{"formula": "Ti2Pt3Cu3 (10-10)", "sg": "R32", "case": "10.1 Å film", "xc": "HSE12s", "electron work function [eV]": 4.3}
{"formula": "Zr2IrP (010)", "sg": "P21/m", "case": "3.8 Å film", "xc": "LDA", "electron work function [eV]": 3.5}
{"formula": "HfTi3Si4", "sg": "Pmc21", "case": "(110) surface, 8.3 Å film", "xc": "optB88-vdW", "electron work function [eV]": 3.7}
{"formula": "MgHf4InN2 (11-20)", "sg": "P-6m2", "case": "6.4 Å film", "xc": "r2SCAN", "electron work function [eV]": 3.3}
{"formula": "Zr3SnN (100)", "sg": "Cmcm", "case": "6.9 Å film", "xc": "LDA", "electron work function [eV]": 3.6}
{"formula": "Rh2AgGa2 (100)", "sg": "P4/mbm", "case": "14.2 Å film", "xc": "optPBE-vdW", "electron work function [eV]": 4.7}
{"formula": "Y4RuCu3 (110)", "sg": "P4/mmm", "case": "9.6 Å film", "xc": "LDA", "electron work function [eV]": 2.9}
{"formula": "NiAlP (110)", "sg": "F-43m", "case": "11.5 Å film", "xc": "r2SCAN", "electron work function [eV]": 4.4}
{"formula": "RhNi3 (111)", "sg": "Pm-3m", "case": "4.1 Å film", "xc": "HSE06", "remark": "doubtful", "electron work function [eV]": 4.3}
{"formula": "IrSF", "case": "Pb substituting for Ir in a sheet, 1 in 12", "xc": "PBEsol", "remark": "doubtful", "electron work function [eV]": 5.3}
{"formula": "TaSn (001)", "sg": "P213", "case": "13.5 Å film", "xc": "optB88-vdW", "electron work function [eV]": 4.4}
{"formula": "La2Pd4InAl (10-10)", "sg": "P-3m1", "case": "11.7 Å film", "xc": "r²SCAN+rVV10", "electron work function [eV]": 3.4}
{"formula": "YScPd (001)", "sg": "Pnma", "case": "4.2 Å film", "xc": "HSE06", "electron work function [eV]": 2.5}
{"formula": "RuCo4Ni (110)", "sg": "Amm2", "case": "4.3 Å film", "xc": "HSE06", "electron work function [eV]": 4.3}
{"formula": "CaPd2Sb (110)", "sg": "Pnma", "case": "7.8 Å film", "xc": "r²SCAN+SOC", "electron work function [eV]": 4.2}
{"formula": "FeCo4Ni8 (100)", "sg": "C2/m", "case": "11.7 Å film", "xc": "r2SCAN", "electron work function [eV]": 4.5}
{"formula": "D019 Ti3In (10-10)", "case": "15.2 Å film", "xc": "v2-sregTM", "electron work function [eV]": 4.3}
{"formula": "GdCuGe (11-20)", "sg": "P63/mmc", "case": "6.3 Å film", "xc": "PBEsol", "electron work function [eV]": 4.0}
{"formula": "ordered Cd0.8Hg0.2O (001)", "sg": "I4/m", "case": "7.1 Å film", "xc": "PBEsol+D3(BJ)", "remark": "doubtful", "electron work function [eV]": 5.1}
{"formula": "MgIrP (010)", "sg": "P21/c", "case": "5.2 Å film", "xc": "LDA", "electron work function [eV]": 4.5}
{"formula": "IrTe5 (010)", "sg": "C2/m", "case": "8.1 Å film", "xc": "r2SCAN", "electron work function [eV]": 4.9}
{"formula": "MgRu2Ge2 (100)", "sg": "I4/mmm", "case": "8.4 Å film", "xc": "PBEsol", "electron work function [eV]": 4.5}
{"formula": "InSn3Se4 (110)", "sg": "P4/mmm", "case": "11.8 Å film", "xc": "PBEsol", "electron work function [eV]": 4.1}
{"formula": "NbFeNi2 (100)", "sg": "I4/mmm", "case": "7.2 Å film", "xc": "PBEsol", "electron work function [eV]": 4.4}
{"formula": "Pt2AuCu", "sg": "P63/mmc", "case": "(11-20) surface, 4.1 Å film", "xc": "r2SCAN", "electron work function [eV]": 5.0}
{"formula": "MnFe3Co", "case": "(010)-oriented slab, about 8 Å thick (on the ordered crystal's own axes)", "xc": "r2SCAN", "remark": "doubtful", "electron work function [eV]": 4.9}
{"formula": "Te", "sg": "P3121", "case": "(0001) surface, 4.0 Å film", "xc": "PBEsol", "remark": "doubtful", "electron work function [eV]": 4.1, "lab value": "Te (P3121): work function = 4.8 eV (photoelectric)"}
{"formula": "LaRuNiGa2 (100)", "sg": "P4/nmm", "case": "4.3 Å film", "xc": "PBEsol", "electron work function [eV]": 3.1}
{"formula": "RuPdGa2", "sg": "Fm-3m", "case": "(110) surface, 8.5 Å film", "xc": "HSEsol", "electron work function [eV]": 4.9}
{"formula": "Sc4O", "sg": "Cmce", "case": "(110) surface, 8.4 Å film", "xc": "r2SCAN", "electron work function [eV]": 2.9}
{"formula": "HfTiMnRh (110)", "sg": "P4mm", "case": "4.4 Å film", "xc": "r²SCAN+SOC", "remark": "doubtful", "electron work function [eV]": 4.1}
{"formula": "CoPdNi2", "sg": "P4/mmm", "case": "(110) surface, 9.1 Å film", "xc": "rVV10", "electron work function [eV]": 5.1}